rev-vdW-DF2//r²SCAN+rVV10 run on dimer-reconstructed Si(100)-(2×1) surface with each dimer atom capped by one H, etch step H2O2(g) → H2O (near the surface, with no covalent bond to it) + O (on a further Si and a further Si), with the surface's Si-Si parted (the first reaction of H2O2 near the Si-Ge back bond of (*Ge)2(*GeH)SiH; Ge in place of three of the site's Si neighbours), surface unit cell of 1.18 nm² (remark: r2SCAN+rVV10 missed its lab check on barriers; another bond may react more easily) finished: ΔE‡ relative to the adsorbed state = 0.57 eV, ETS relative to the separated reactants = 0.30 eV, energy barrier for the back reaction = 4.93 eV, overall energy barrier (largest energy rise from any state to any later state) = 0.57 eV